First-principles data

With DFT (PBEsol), we obtain for ordered MgS₀.₂Se₀.₈ (I4̄, tetragonal) a ρ of 3.072 g/cm3, a mean nearest-neighbor separation of 2.512 Å, a unit-cell parameter a of 9.292 Å, a cell parameter along the c axis of 5.878 Å and an average nearest-neighbor distance around Mg (CN = 4) of 2.546 Å.
Calculations on the (100) surface of Y3Sn7 (Cmmm) (8.7 Å film) with DFT-LDA (remark: doubtful: it includes the strain energy of another functional's geometry) yield an E_surf of 0.99 J/m².
With r2SCAN-L, we obtain for the point defect W_Mo (site 1 of 3) in MoHfN₂ (P312, trigonal) (1 in 9) a N(E) within ~0.4 eV of E_F of 0.332 states/eV per atom.
With HISS, we obtain for YHOS (P2₁/m, monoclinic) a calculated E_g of 4.18 eV.